First-principles data

[r2SCAN meta-GGA] HfTiNb2Si8 (P2): near-Fermi-level density of states (DOS, window half-width ≈ 0.4 eV) = 0.257 states/eV per atom
[r2SCAN meta-GGA] β-BMo (Cmcm, orthorhombic), +0.5% biaxial strain in the (100) plane: computed band gap = 0.00 eV; vs measured: unstrained BMo (β, Cmcm): band gap = 0 eV (metallic, no gap)